Calculated properties

crystal & symmetry & method & result & measured \\
\hline
wurtzite SZn & - & DFT (r2SCAN) & static dielectric constant 8.4 & SZn (phase not stated): static permittivity = 8.3 (bulk value) \\
MgTiCuZn & F-43m & DFT (LDA) & volume 14.3 Å³ per atom & - \\